gas-phase abstraction Ir(EtCp)(cod) + OH → Ir(cyclo[CH2CH2CHCHCH2CHCHCH])(EtCp) + H2O, cod: 1,5-cyclooctadiene | PW6B95-D3(BJ)//ωB97X-D3(BJ) (remark: the same calculation in ωB97M-V missed its lab check on activation energies) | 298 K activation enthalpy for the doublet channel measured from the separated-reactant asymptote -26.7 kJ/mol
amorphous In-Ga-Zn oxide (In:Ga:Zn = 2:1:1), O atom (bonded to 3 In and 1 Ga at 1.97 to 2.30 Å), defect-free, quenched sample 1 | HSE06 on r²SCAN geometries (remark: such values missed their lab check; a learned potential made the glass) | ¹⁷O QCC (C_Q) 2.49 MHz
β-Ga2O3 [C2/m], Cu on Ga's site, charge 0, spin 1, on the Ga site with 6 O at a mean 2.00 Å, about Cs symmetry, nucleus: O with 3 Ga at 1.87 to 2.07 Å and 1 Cu at 2.05 Å, 2.05 Å from the atom with the most spin, mean of 2 alike | hybrid DFT (HSE06) | net p-electron spin within the atom's projector augmented-wave sphere 0.106 electrons
bare Ir(111), I atom (bonded to Hf, and to 3 Ir of the surface) of intact adsorbed HfI4, coverage 0.98 per nm² | PBEsol ΔSCF on r²SCAN+rVV10 geometries (remark: not checked against measurements; partly dissociated, with a bond stretched by over 18%; at best metastable, as a reacted form is lower) | BE(I 3d5/2) + Φ(adsorbate-free surface) − BE(I 3d5/2, I bonded to Hf in HfI4 gas) -0.64 eV
thermal ALD of IrSi on Si-terminated IrSi(011) (axes b < a < c) from Ir(CH2CHCH2)3, then SiH2Cl2, doses: 10 Pa for 2 s then 100 Pa for 10 s, with 5 s purges | a mean-field microkinetic model on r²SCAN+rVV10//rev-vdW-DF2 (worse than guessing on published processes) (remark: this model missed its lab check; growth from the precursor alone may be false; the model has no sink for the precursor's carbon, so any that stays limits growth; unlimited, CVD-like growth from an endless supply of gas, off the film's composition, with solid C favoured) | net per-cycle Ir growth at 300 °C 3.9 atoms/nm² | net per-cycle Si growth at 300 °C 2.4 atoms/nm² | net per-cycle Ir growth at 400 °C 52 atoms/nm² | net per-cycle Si growth at 400 °C 9.4 atoms/nm²
layered hexagonal (held flat) AlN with Ca on 8.33% of the cation sites and Si on 8.33% of the cation sites, clamped to the wurtzite phase's (0001) plane at +3% biaxial strain, one quasi-random Al40Ca4Si4N48 cell | r²SCAN+rVV10 | mean Bader net atomic charge on aluminum 2.52 e | mean Bader net atomic charge on calcium 1.36 e | mean Bader net atomic charge on silicon 3.16 e | mean Bader net atomic charge on nitrogen -2.48 e
gallium(III) nitride (GaN) [P6_3mc], wurtzite-type, uniaxial tension along [2-1-10] superimposed on a constant 4 GPa hydrostatic pressure, other stresses relaxed, stress and strain excluding the hydrostatic preload | DFT (PBEsol) (remark: not checked against measurements) | ideal tensile strength (first maximum of the true stress) 36.6 GPa | engineering strain at the peak of the tensile stress–strain curve 22.5 %
beta-Si3N4(0001) initially bearing 6.0 × 10¹⁴ F/cm² and 6.0 × 10¹⁴ NH/cm², with one N replaced by 3 F at each of 0.7 × 10¹⁴ sites/cm², reaction N(surface) + 3/2 F2(g) → 3 F(surface) + 1/2 N2(g), surface area of 1.50 nm² per cell | r²SCAN+rVV10 (remark: not checked against measurements; a rebuilt layer, which a real surface needn't reach) | mean energy of reaction for building up this coverage from zero -10.09 eV
C(ads) on Rh(111) | optB88-vdW//rev-vdW-DF2 (remark: the same calculation in rev-vdW-DF2 missed its lab check) | formation energy w.r.t. CH4(g) + H2(g) 1.47 eV
gas-phase dissociative ionization e⁻ + BMe2(OH) → BMe2⁺ + OH + 2 e⁻ | CCSD(T)//ωB97X-D3(BJ) (remark: not checked against measurements) | thermodynamic threshold energy at 0 K 12.46 eV
amorphous indium gallium zinc oxide with an atomic ratio of In:Ga:Zn = 3:1:2, O atom (bonded to 1 In, 1 Ga and 1 Zn at 1.83 to 2.21 Å), quenched sample no. 1, free of defects | HSE06 on r²SCAN geometries (remark: such values missed their lab check; a learned potential made the glass) | ¹⁷O QCC (C_Q) 3.30 MHz
Mn_Mo point defect in suspended monolayer 2H-MoTe2 | r²SCAN+rVV10 (remark: not checked against measurements) | formation energy when neutral (from α-Mn and bcc Mo) 0.88 eV